DFT results

formula & space group & case & method & result \\
\hline
Ta & Im-3m & -0.5% biaxial strain in the (111) plane & LDA & electronic DOS in a window of about ±0.2 eV centered on the Fermi energy 1.303 states/eV per atom; average band velocity magnitude at E$_F$ 6.257 10⁵ m/s; strain energy 0.809 meV atom⁻¹; average in-plane stress (σ$_{xx}$ + σ$_{yy}$)/2 (tensile > 0) -1.534 GPa \\
ZrS & P4/nmm & +3% biaxial strain in the (110) plane & GFN1-xTB (tight binding) & electronic DOS in a window of about ±0.2 eV centered on the Fermi energy 3.898 states/eV per atom; average band velocity magnitude at E$_F$ 0.739 10⁵ m/s; average in-plane stress (σ$_{xx}$ + σ$_{yy}$)/2 (tensile > 0) 2.097 GPa \\
Hf$_6$PtAl$_2$ & P-62m & uniaxial ε_[1-100] = +1.6%, ε$_⊥$ = 0 & MVS & electronic DOS in a window of about ±0.2 eV centered on the Fermi energy 0.604 states/eV per atom \\
Pt3Ni4 & R3 & - & r2SCAN+rVV10 & electronic DOS in a window of about ±0.2 eV centered on the Fermi energy 1.088 states/eV per atom; DOS spin polarization near E$_F$ -72.54 %; maximum atom-resolved spin moment 0.897 μB \\
CuOF & C2/m & - & PBEsol & electronic DOS in a window of about ±0.2 eV centered on the Fermi energy 0.440 states/eV per atom; DOS spin polarization near E$_F$ -10.01 %; maximum atom-resolved spin moment 0.354 μB \\
CoNiAl3 & Imm2 & -1% biaxial strain in the (100) plane & r2SCAN & electronic DOS in a window of about ±0.2 eV centered on the Fermi energy 0.572 states/eV per atom; strain energy 2.467 meV atom⁻¹; average in-plane stress (σ$_{xx}$ + σ$_{yy}$)/2 (tensile > 0) -2.934 GPa \\
HfNi$_6$Zn & P-6m2 & - & rev-vdW-DF2 & electronic DOS in a window of about ±0.2 eV centered on the Fermi energy 1.085 states/eV per atom; DOS spin polarization near E$_F$ -17.38 %; maximum atom-resolved spin moment 0.080 μB \\
Ti$_3$VMoN$_5$ & R3m & - & HSEsol & electronic DOS in a window of about ±0.2 eV centered on the Fermi energy 0.366 states/eV per atom \\